First-principles data

Calculations on cyclo[C(CH2CH3)(SiCl3)CHCHCHCH] adsorbed on Ni/Si-terminated NiSi(111) with rev-vdW-DF2 yield a shortest bond from adsorbate C to surface Si of 1.90 Å, a shortest bond from adsorbate C to surface Ni of 2.11 Å, a longest C-C bond length within the adsorbate of 1.56 Å, a C-Si bond length within the adsorbate of 1.93 Å and a Si-Cl bond length within the adsorbate of 2.06 Å.

Calculations on cyclo[CH2CH2CH2CH2CH] in the adsorbed state on the silicon-terminated (10-11) facet of the hexagonal polymorph of MoSi2 with rev-vdW-DF2 yield a shortest bond from adsorbate C to surface Si of 1.93 Å and a longest C-C bond length within the adsorbate of 1.55 Å.